Computed values

[PBEsol on HSE06 geometries] α-Al₂O₃ (R-3c), Ir at an interstitial site (Irᵢ), charge 0, spin 1/2, about C1 symmetry, nucleus: O with 4 Al at 1.90 to 2.00 Å and 1 Ir at 2.48 Å, 2.48 Å from the atom with the most spin (remark: this charge is never the stable one; the sign means little, as η is near 1): ¹⁷O NQCC = -1.21 MHz
[r2SCAN on HSE06 geometries] monoclinic HfO2 (P21/c), Nb on Hf's site next to Si on Hf's site, charge -1, spin 1, about C1 symmetry, nucleus: O with 1 Si at 1.86 Å, 2 Hf at 2.23 to 2.36 Å and 1 Nb at 2.24 Å, 2.24 Å from the atom with the most spin: ¹⁷O NQCC = -3.93 MHz, atomic spin population (Voronoi partitioning) = 0.048 electrons
[r2SCAN on HSE06 geometries] monoclinic ZrO₂, In dopant on a Zr site (In_Zr), charge 0, spin 1/2, about C1 symmetry, nucleus: O with 3 Zr at 2.18 to 2.30 Å and 1 In at 2.20 Å, 2.63 Å from the atom with the most spin (remark: a lower, rearranged state exists): ¹⁷O NQCC = -1.42 MHz, atomic spin population (Voronoi partitioning) = 0.025 electrons
[r2SCAN on HSE06 geometries] tetragonal HfSiO₄ (I4₁/amd), F–F defect pair (F_O–F_O), charge +1, spin 1/2, about C2 symmetry, nucleus: O with 1 Si at 1.63 Å and 2 Hf at 2.19 to 2.24 Å, 1.63 Å from the atom with the most spin, mean of 2 alike (remark: this charge is never the stable one; the sign means little, as η is near 1): ¹⁷O NQCC = -3.17 MHz
[r2SCAN on HSE06 geometries] MgO, Sc–Al defect pair (Sc_Mg–Al_Mg), charge +1, spin 1/2, about C2v symmetry, nucleus: O with 1 Al at 1.93 Å, 4 Mg at 2.05 to 2.35 Å and 1 Sc at 2.20 Å, 2.2 Å from the atom with the most spin, mean of 2 alike: ¹⁷O NQCC = -1.32 MHz, atomic spin population (Voronoi partitioning) = 0.033 electrons
[DD-PBE0 on HSE06 geometries] cubic Y₂O₃ (Ia-3), Si–Ca defect pair (Si_Y–Ca_Y), charge -1, spin 1/2, on the Y site with 6 O at a mean 2.28 Å and the Y site with 6 O at a mean 2.28 Å, about C1 symmetry, nucleus: O with 4 Y at 2.21 to 2.30 Å, 4.18 Å from the atom with the most spin (remark: this charge is never the stable one; the sign means little, as η is near 1): ¹⁷O NQCC = 0.82 MHz
[r2SCAN on HSE06 geometries] ordered Hf₀.₅Zr₀.₅O₂ (Pc), W–Ga defect pair (W_Hf–Ga_Hf), polar orthorhombic phase, Hf and Zr in alternate (001) planes, charge 0, spin 1/2, about C1 symmetry, nucleus: O with 1 W at 1.94 Å, 1 Hf at 2.22 Å and 1 Zr at 2.22 Å, 1.94 Å from the atom with the most spin: ¹⁷O NQCC = 3.61 MHz, atomic spin population (Voronoi partitioning) = 0.062 electrons
[r2SCAN on HSE06 geometries] wurtzite ZnO (P63mc), Ag on Zn's site next to Li on Zn's site, charge -1, spin 1/2, about Cs symmetry, nucleus: O with 2 Zn at 1.92 Å, 1 Ag at 2.02 Å and 1 Li at 2.09 Å, 2.02 Å from the atom with the most spin: ¹⁷O NQCC = -3.91 MHz, atomic spin population (Voronoi partitioning) = 0.226 electrons
[r2SCAN on HSE06 geometries] A-La₂O₃, Bi dopant on a La site (Bi_La), charge +1, spin 1/2, about C3v symmetry, nucleus: O with 1 Bi at 2.14 Å and 3 La at 2.42 to 2.43 Å, 2.75 Å from the atom with the most spin (remark: this charge is never the stable one): ¹⁷O NQCC = -3.73 MHz, atomic spin population (Voronoi partitioning) = 0.002 electrons
[HSE] rutile GeO₂ (P4₂/mnm), Sc dopant on a Ge site (Sc_Ge), charge 0, spin 1/2, about Cs symmetry, nucleus: O with 2 Ge at 1.82 to 1.84 Å and 1 Sc at 2.02 Å, 2.86 Å from the atom with the most spin, mean of 2 alike (remark: the sign means little, as η is near 1): ¹⁷O NQCC = 5.77 MHz, η = 0.90
[r2SCAN on HSE06 geometries] tetragonal ZrSiO₄ (I4₁/amd), vacancy–N defect pair (Vac_O–N_O), charge +2, spin 1/2, about Cs symmetry, nucleus: O with 1 Si at 1.63 Å and 2 Zr at 2.13 to 2.31 Å, 2.72 Å from the atom with the most spin, mean of 2 alike: ¹⁷O NQCC = -2.51 MHz, atomic spin population (Voronoi partitioning) = 0.033 electrons
[DD-PBE0 on HSE06 geometries] monoclinic Ga₂O₃, N–Ca defect pair (N_O–Ca_Ga), charge +3, spin 1/2, on the O site with 3 Ga at a mean 1.91 Å and the Ga site with 6 O at a mean 2.00 Å, about C1 symmetry, nucleus: O with 1 N at 1.36 Å and 2 Ga at 2.02 to 2.15 Å, 1.36 Å from the atom with the most spin (remark: the sign means little, as η is near 1): ¹⁷O NQCC = -12.2 MHz
[r2SCAN on HSE06 geometries] α-quartz SiO₂ (P3₂21), Cu–Ga defect pair (Cuᵢ–Ga_Si), charge +1, spin 1/2, about C1 symmetry, nucleus: O with 2 Si at 1.68 Å and 1 Cu at 1.93 Å, 1.93 Å from the atom with the most spin: ¹⁷O NQCC = 5.07 MHz, atomic spin population (Voronoi partitioning) = 0.042 electrons
[r2SCAN on HSE06 geometries] tetragonal SrTiO₃, Os dopant on a Ti site (Os_Ti), charge -1, spin 1/2, about C4h symmetry, nucleus: O with 1 Ti at 1.90 Å, 1 Os at 1.99 Å and 2 Sr at 2.70 Å, 1.99 Å from the atom with the most spin, mean of 4 alike (remark: some of the distortion may be the host's own): ¹⁷O NQCC = -3.08 MHz, atomic spin population (Voronoi partitioning) = 0.064 electrons